We ran PBE+D3 on a (100)-oriented slab of tin oxide SnO2 (thickness ≈ 11 Å, S substituted for the outermost O) and found that its workfunction is 5.67 eV.

We ran optB88-vdW on chlorine at the sulfur position in IrSbS in Pmn2_1 (1 of 8 replaced) (remark: doubtful: it includes the strain energy of another functional's geometry) and found that its substitutional energy is 1.28 eV.

We ran GGA-PBEsol on a neutral arsenic vacancy (site 4 of 5) in Al6PAs5 in P3m1 (48-site supercell) (remark: doubtful: the moment doesn't fit the electron count, so bands are partly filled on this k-mesh) and found that its total magnetization of the cell is 0.778 μB and its largest single-site spin moment (m_max) is 0.043 μB.

We ran LDA on Sb substituting for As in LiAsF6 in R-3 (1 in 4) and found that its computed largest eigenvalue gap in the neighborhood of the Fermi level is 5.262 eV and its computed ε(lowest unoccupied) − ε(highest occupied) is 5.262 eV.

We ran GGA-PBE on the (11-20) face of strontium indium arsenide SrIn2As2 in P6_3/mmc (6.5 Å thick film) and found that its workfunction is 3.97 eV.

We ran AM05 on CsRbH4P2O8 in Pm (remark: doubtful: the cell and its end members may not have kept one structure) and found that its energy of mixing ΔE_mix (reference states: CsH2PO4 and RbH2PO4, both in space group P21/m) is 1.871 meV atom⁻¹.

We ran LDA on a neutral native nitrogen interstitial in NbMo2CN2 in P3m1 (pure-element reservoirs, 24-atom supercell) (remark: doubtful: it includes the strain energy of another functional's geometry) and found that its formation energy is 2.04 eV.

We ran MACE-MPA-0 (machine-learned potential) on a zinc-blende GaBi(110) slab in F-43m (6.7 Å thick film) and found that its γ_surf is 0.28 J/m2.

When a Sr2CN2Cl2(010) slab in C2/m (4.2 Å thick film) is calculated with GGA-PBEsol, the computed direct gap E_g,dir is 3.382 eV.

We ran GGA-PBEsol on an intermetallic Nb2WMo3(010) slab in Cmm2 (9.0 Å thick film) and found that its workfunction is 4.63 eV.

When Ti4Si3Ge in Fmmm is calculated with PET-MAD-S 1.6 (machine-learned potential), the ΔH_f is -0.52 eV atom⁻¹.

When the (11-20) surface of HgZnS2 in R3m (4.0 Å film) is calculated with r²SCAN, the ionization potential is 6.12 eV.